We ran PET-MAD-S 1.6 (machine-learned potential) on Ni2Se3 (R-3) (ε_biax = -0.5% in the (0001) plane) and found that its ΔE vs. the undeformed cell is 0.399 meV/atom and its average in-plane stress (σxx + σyy)/2 (tensile > 0) is -0.736 GPa.